First-principles data

| Crystal | Symmetry | Functional | Theoretical minimum direct band gap [eV] |
|---|---|---|---|
| CuCdGaS3 | Cm, No. 8 | SCAN | 0.495 |